Calculated properties

## Ni₉Mg₂Ca in R-3m
DFT-r2SCAN results
ΔHf: -0.12 eV atom⁻¹

## ZnPd₄Mn₃ in I4/mmm
DFT-r2SCAN results
ΔHf: -0.55 eV atom⁻¹